Calculated properties

binary-encounter-Bethe (BEB) theory on G0W0 levels//ωB97X-D3(BJ) run on gaseous WCp(CO), name: carbonyl(cyclopentadienyl)tungsten (remark: not checked against measurements; a ground state's spin is unsure) finished: peak electron-impact TICS = 21.3 Å², E(σ_max) for electron-impact ionization = 71 eV
binary-encounter-Bethe (BEB) theory on G0W0 levels//ωB97X-D3(BJ) run on gaseous In(SiMe3)Cl2, name: dichloro(trimethylsilyl)indium (remark: this method missed its lab check) finished: peak electron-impact TICS = 24.0 Å²